According to DFT-r2SCAN, the sodium scandium bismuth oxide NaScBi$_{2}$O$_{6}$ in R3 (+3% biaxial strain in the (0001) plane) has a ΔE vs. the undeformed cell of 17.14 meV per atom and an average in-plane stress (σ$_{xx}$ + σ$_{yy}$)/2 (tensile > 0) of 6.436 GPa.
According to DFT-PBEsol, Ga$_{3}$InPSb$_{3}$ in P3m1 (+2% uniaxial strain along [0001], other dimensions held) has a ΔE vs. the undeformed cell of 3.673 meV per atom and an applied uniaxial stress (σ > 0 for tension) of 2.179 GPa.
At the MACE-MPA-0 (machine-learned potential) level, the bismuth tin oxide Bi$_{12}$SnO$_{20}$ in I23 (-2.4% uniaxial strain along [111]) shows a ΔE vs. the undeformed cell of 1.804 meV per atom and an applied uniaxial stress (σ > 0 for tension) of -1.425 GPa.
At the DFT-r2SCAN level, the silver scandium indium sulfide Ag$_{2}$ScInS$_{4}$ in I$\bar{4}$ (+2.4% shear strain between [001] and [100]) shows a ΔE vs. the undeformed cell of 0.696 meV per atom and a tangential stress of 0.382 GPa.
According to PET-MAD-S 1.6+D3(BJ) (machine-learned potential), the sodium radium phosphide Na$_{4}$RaP$_{2}$ in R$\bar{3}$m (-3% uniaxial strain along [1-100]) has a ΔE vs. the undeformed cell of 4.823 meV per atom and an applied uniaxial stress (σ > 0 for tension) of -2.076 GPa.
According to mBEEF, LT-PtTiGe (-1.6% biaxial strain in the (001) plane) has a ΔE vs. the undeformed cell of 6.192 meV per atom and an average in-plane stress (σ$_{xx}$ + σ$_{yy}$)/2 (tensile > 0) of -3.544 GPa.
According to vdW-DF-cx, Ag3Tl2BiO6 in C2/m (-0.8% biaxial strain in the (100) plane) has a ΔE vs. the undeformed cell of 0.397 meV per atom and an average in-plane stress (σ$_{xx}$ + σ$_{yy}$)/2 (tensile > 0) of -0.459 GPa.
According to r2SCAN+rVV10, the silver tungsten sulfide Ag$_{2}$WS$_{4}$ in I$\bar{4}$2m (+3% uniaxial strain along [100], other dimensions held) has a ΔE vs. the undeformed cell of 4.859 meV per atom and an applied uniaxial stress (σ > 0 for tension) of 2.058 GPa.